Ba2SH2 [I4/mmm] by LAK -> volume 24 Å³/atom
C8H6Cl4 [P-1], on the lattice of C8H6Br4 by PBE0 -> theoretical band gap 5.2 eV
Fe3Al [Fm-3m], -1% biaxial strain in the (111) plane by SCAN+rVV10 -> net moment 1.8 μB/atom; vs experiment: unstrained Fe3Al (Fm-3m): saturation moment per atom = 1.3 μB
Tl4F3Br [Pmmm] by WC -> theoretical band gap 1.6 eV